formula; symmetry; case; functional; result; experimental value
NaLiMo2O4; No. 12; -; r2SCAN+U; V/N 11 Å³/atom; -
GaZr2SbO8; No. 71; -; r2SCAN; "mass density 5.85 g/cm³; formation energy ΔEcp relative to the most competing phases 59 meV atom⁻¹; cohesive energy (E_coh) 6.00 eV per atom"; -
CaPb4Se5; No. 166; -; derived from AMSET without the carriers' screening of phonons (r2SCAN's bands fitted to HSE06's, with spin-orbit coupling), and from the phonons' Boltzmann equation (r2SCAN+rVV10); peak p-type ZT at 600 K with the lattice thermal conductivity scaled from 300 K 0.2; -
ZnWMoN4; No. 160; -; r2SCAN; bulk modulus B 307 GPa; -
Ga3AlN4; Pmn21; -; r2SCAN; V/N 11 Å³/atom; -
Cs(OF2)(PF6); P21/c; -; r2SCAN+rVV10; "shear elastic modulus 4 GPa; modulus of elasticity 12 GPa"; -
K2NaAlBi2; No. 72; -; r2SCAN+rVV10; heat of formation -0.5 eV per atom; -
stannous selenide (SnSe); No. 31; -; r2SCAN; "mass density 5.55 g/cm³; formation energy ΔEcp relative to the most competing phases 39 meV atom⁻¹; cohesive energy (E_coh) 3.31 eV per atom"; SnSe (Pnma): density = 6.18 g/cm³ (theoretical (fully dense) density), cohesive energy = 619 kJ/mol (heats of formation)
B20 NiSi; P213; -; anisotropic Eliashberg theory in r2SCAN; Tc (anisotropic Eliashberg, r2SCAN, any SOC correction included) 0.0 K; -
Ge31Si; No. 217; -; r2SCAN; V/N 23 Å³/atom; -
Y5Si3N9; No. 64; -; r2SCAN with independent particles and HSE06's gap, at 589 nm; "refractive-index anisotropy Δn at 589 nm (when below the direct energy gap) 0.079; refractive index n at 589 nm (below the direct band gap) 2.52"; -
indium sesquiselenide (In2Se3); No. 36; carriers: both; HSE06 with spin-orbit coupling where it matters, at 300 K; "density of states effective mass for electrons mde with the HSE06 hybrid functional 0.27 m₀; HSE06 hole DOS mass 2.47 m₀"; -
Be2B2O5; No. 44; temperature: 300; Boltzmann equation in the hybrid HSE06; "HSE06-BTE ⟨κl⟩ at 300 K 89.54 W m⁻¹ K⁻¹; HSE06 Boltzmann-transport lattice thermal conductivity κl along the poorest-conducting direction at 300 K 50.39 W m⁻¹ K⁻¹; highest-to-lowest directional ratio of lattice thermal conductivity κl at 300 K obtained by solving the BTE with HSE06 3.16; mean relative phonon linewidth at 300 K (BTE, HSE06) 0.45 %; coherence fraction κC/κL at 300 K (HSE06, BTE) 0.39 %"; -
BaPdC2; No. 76; -; HSE06; calculated smallest valence-to-conduction band separation at the same k-point 2.10 eV; -
In2Ga3O6N; Pmma; -; r2SCAN; "κ-weighted median phonon MFP (r2SCAN, BTE, 300 K) 76.1 nm; average lattice thermal conductivity κL at 300 K without isotope scattering (Boltzmann transport equation, r2SCAN) 14.89 W m⁻¹ K⁻¹; four-phonon scattering fraction for heat-carrying modes at 300 K from the Boltzmann transport equation with r2SCAN 4.3 %"; -
Al2O3; Pbam; -; r2SCAN; "mass density 2.81 g/cm³; cohesive energy (E_coh) 6.38 eV per atom"; Al2O3 (phase not stated): density = 3.9 g/cm³ (fiber), cohesive energy = 6.386 eV per atom (heats of formation)
LiIn4AlSe3S5; R3m; -; r2SCAN+rVV10; calculated Eg 1.1 eV; -
Cu2CdTiSe4; No. 121; -; HSE06; heat of formation -0.7 eV per atom; -
BiInO2; R-3m; -; r2SCAN+rVV10; heat of formation -1.4 eV per atom; -
OsW2Te4; No. 2; temperature: 600, bands: hse06, carriers: electrons, doping: 19; phonons at Γ and the response to a field (r2SCAN+rVV10); "DC dielectric constant specified in the AMSET settings 17.0; effective energy of the polar optical phonons 20 meV"; -
CsYZnS3; Cmcm; -; r2SCAN+rVV10; "frequency of the highest optical mode at q = 0 neglecting LO–TO splitting 324 1/cm; position of the strongest IR band 197 1/cm; fraction of the total IR intensity in the strongest line 41 %; IR intensity of the strongest mode 810 km/mol per formula unit; summed intensity of all IR-active modes per unit volume 12.22 km/mol per Å³"; -
aluminium orthovanadate (AlVO4); No. 2; -; harmonic phonons in HSE06 (as a correction to r2SCAN's); "average phonon frequency (HSE06) 463 1/cm; zero-point vibrational energy calculated with HSE06 86.1 meV atom⁻¹; phonon ω_min over cell-doubling q (HSE06, < 0 if imaginary) 65 1/cm; HSE06 maximum phonon frequency ω_max 1111 1/cm; HSE06-calculated single-axis √⟨u²⟩ of V at T = 0 K 0.0356 angstrom; HSE06 mean force constant of V 851 N/m"; -
Mg2PdAgSnSb; No. 25; -; r2SCAN+rVV10; "energy width ΔE of the transparent range above the lowest plasmon resonance 0.00 eV; photon-energy span of the hyperbolic band 0.00 eV; CIELAB chroma 38; lightness L* 55; red–green coordinate a* 31; b* value -23"; -
Cu3TaTe4; P-43m; temperature: 300, bands: hse06, carriers: holes, doping: 19; r2SCAN's bands fitted to HSE06's (with spin-orbit coupling); band-gap energy of the bands employed, from HSE06 with spin-orbit coupling (SOC) 1.59 eV; -